Calculated properties

r2SCAN+rVV10 predicts that the reaction O-[C3H9Si]* + HfCl4 → O-HfCl3* + [C3H9Si]Cl at a full inhibitor layer of (dimethylamino)trimethylsilane (bound by SiMe3(NMe2) + H* → SiC3H9* + C2H7N; 2.8 per nm²) on a-SiO2 (4.1 OH/nm²) (1.45 nm² periodic slab model) (remark: one patch of a glass that a learned potential made; the slab has a lower form) has a dTS(Si–Cl), reacting atoms of 2.64 angstrom, a dTS(Hf–O), reacting atoms of 2.09 angstrom, a dTS(Si–O), reacting atoms of 2.33 angstrom and a dTS(Hf–Cl), reacting atoms of 2.44 angstrom.

r2SCAN+rVV10 gives the reaction O-[C4H12NSi]* + HfCl4 → O-HfCl3* + [C4H12NSi]Cl at a full inhibitor layer of bis(dimethylamino)dimethylsilane (bound by SiMe2(NMe2)2 + H* → SiC4H12N* + C2H7N; 1.4 per nm²) on OH-covered Cu2O(100) (5.6 bridging OH per nm²), a model for native Cu oxide (1.43 nm² periodic slab model) a dTS(Si–Cl), reacting atoms of 2.35 angstrom, a dTS(Hf–O), reacting atoms of 2.06 angstrom, a dTS(Si–O), reacting atoms of 2.56 angstrom and a dTS(Hf–Cl), reacting atoms of 2.78 angstrom.